First-principles data

Compound & Symmetry & System & Theory & Remark & Result \\
\hline
C20H8Cl4N2 & P2_1/c & - & HISS & - & computed smallest direct gap 1.071 eV \\
C8H8P2Se2 & C2/c & pressure: 3 GPa & EV93 & doubtful: the gap is so narrow that the bands may be crossed or inverted & computed smallest direct gap 0.115 eV \\
ordered Rb0.5Na0.5PbSb0.25As0.75 & Cm & ε_biax = +1% in the (001) plane & DFT-PBEsol & - & computed smallest direct gap 0.538 eV \\
CoRhCl6 & R-3 & pressure: 12 GPa & hybrid DFT (HSE06) & - & computed smallest direct gap 1.730 eV; largest spin moment on one atom 0.000 μB \\